DFT results

Task: estimate the r²SCAN+D3(BJ) result for Cu₂HfP₂ (P-3m1).
Answer: average DOS within approximately ±0.4 eV of the Fermi level 0.129 states/eV per atom

Q: What does r²SCAN-L give for V_Al⁰ (next to 6 Al, 2 Pt, 2 Rh and 4 Ru) in RuRhPtAl₃ (Amm2) (24 atoms per supercell)?
A: The average DOS within approximately ±0.4 eV of the Fermi level is 0.260 states/eV per atom.